r2SCAN+U run on Sr3Co2RuO9 (C2) finished: average volume per atom = 12 Å3/atom
r2SCAN run on FeTiAs2 (P-3m1) finished: average volume per atom = 19 Å3/atom